First-principles data

## NdIr2B2 (Fddd)
r2SCAN meta-GGA results
colour CIELAB (L*): 68
colour CIELAB (a*): 0.00
colour CIELAB (b*): -5
colour CIELAB (C*): 5

## Sc3Ag2Zn3 (P-62m)
r2SCAN meta-GGA results
volume: 18.9 Å³ per atom

## La4AsPSe2 (P2/m)
r2SCAN+rVV10 results
elastic constant (C11): 131 GPa
elastic constant (C12): 40.0 GPa
elastic constant (C13): 57.0 GPa
elastic constant (C22): 130 GPa
elastic constant (C23): 56.4 GPa
elastic constant (C33): 109 GPa

## Mn2CrGa (P4/mmm)
r2SCAN meta-GGA results
wavelength (dip in reflectance): 460 nm
reflectance (dip in reflectance): 42 %